orthorhombic CaMgO2 (space group Pmmn), keeping the MgCdO2 lattice by hybrid DFT (HSE06) => calculated Eg (direct) 6.040 eV
tetragonal ordered Hg0.25Cd0.75S (space group P-4m2), keeping the HgZn3S4 lattice by HSE06@PBE => calculated Eg (direct) 1.932 eV
rhombohedral ordered RhBiSe0.75S0.25 (space group R3), under uniaxial strain of +1.6% in the [11-20] direction, other dimensions fixed by hybrid DFT (HSE06) => calculated Eg (direct) 1.232 eV
rhombohedral KFrI2 (space group R-3m) by DFT (PBEsol) => calculated Eg (direct) 3.570 eV